Simulation summary

DD-PBE0 gives interstitial O in amorphous In-Ga-Zn oxide (In:Ga:Zn = 3:1:1) (at a site where it rests at charge 0 as a peroxide ion, with O bonded to In at 2.23 Å, In at 2.26 Å, and O bonded to In at 2.08 Å, Ga at 2.14 Å) (remark: a learned potential made the glass; not checked against measurements, and a related check on crystals missed; one site in one model; includes a lasting rearrangement of the glass) a transition level below conduction band (0/-2) of 0.78 eV.

PBEsol on r²SCAN geometries predicts that Ti(Si) in orthorhombic Ni2Si (nickel silicide) (space group No. 62) (chemical-potential range limited by precipitation of the pure elements or by vacancies forming spontaneously, without other compounds as competing phases) (remark: not checked against measurements) has a solution energy (Ni-rich, Ti from bulk Ti) of -1.18 eV and a solution energy (Si-rich, Ti from bulk Ti) of 0.70 eV.

r2SCAN predicts that an O atom (bonded to 2 In, 1 Ga and 1 Zn; 2.55 Å from the defect) at an O vacancy holding one H (charge -1; as H on metal; the missing O was bonded to 1 In and 2 Ga; nearest metals Ga at 1.6 Å, In at 1.7 Å, Ga at 2.1 Å, In at 3.5 Å and In at 3.6 Å) in In-Ga-Zn oxide (amorphous, 4:1:1 metal atomic ratio) (remark: such values missed their lab check; a learned potential made the glass; it may ionize in a larger cell; metals trap two of the electrons, and in HSE06 such forms are almost never as stable as charge +1) has a quadrupole coupling C_Q of ¹⁷O of 1.85 MHz and a field-gradient asymmetry η of 0.32.

r²SCAN+rVV10 gives the etch step CH3F(g) → CH3 (on 1 O) + F (on 1 Al) (CH3F breaking its C-F bond) on bare α-Al2O3(1-102) (1.22 nm² cell) (remark: charges from the smooth valence density) a total Bader charge of the atoms that came from the gas (at the transition state) of -0.20 e and a total Bader charge of the atoms that came from the gas (with the products adsorbed) of -0.29 e.

TASK on r²SCAN geometries gives heavily carbon-doped BAs (F-43m, 2.3×10²¹ dopant atoms/cm³ on 6.25% of the arsenic sites) (periodic neutral impurities, r2SCAN lattice of the undoped host, spin-orbit coupling neglected) (remark: the same calculation in HSE06 missed its lab check) an optical effective mass of the holes of 0.351 m_e and a unscreened plasma energy of 3.00 eV.

ωB97X-D3(BJ) gives the reactant complex (RC) for IrCl3 + HN(CH3)2 → Ir(N(CH3)2)Cl2 + HCl (protolysis, gas phase) (multiplicity = 3) an entropy at 298 K and 1 bar relative to the separated reactants of -172.8 J/(mol K), a total Hirshfeld charge on the first reactant's atoms of -0.33 e and a net spin population on the first reactant's atoms of 1.96.

r²SCAN on HSE06 geometries gives a Ga(Al)-v(Al) pair in wurtzite AlN (space group No. 186) (charge -1, spin 1, about C1 symmetry, nucleus: Al with 4 N at 1.87 to 1.89 Å, 1.87 Å from the atom with the most spin) a quadrupole coupling eQVzz/h of ²⁷Al of 2.94 MHz and a net spin on the atom (in its Voronoi cell) of -0.002 electrons.

ωB97M-V/SMD//B3LYP-D4 predicts that the aqueous cleavage of the Ge-Ge bond of GeH-Ge at a corner of a ten-atom cage cut from germanium and capped with H, as on a (111) face (a cluster model of germanium) by water (direct mechanism in pure water, no adduct, 3 extra explicit H2O) (remark: this method missed its lab check; no saddle was found, so a constrained structure stands in for it) has an electronic energy of the first transition state relative to the separated reactants (Ge-O forms and Ge-Ge breaks) of 115.3 kJ/mol.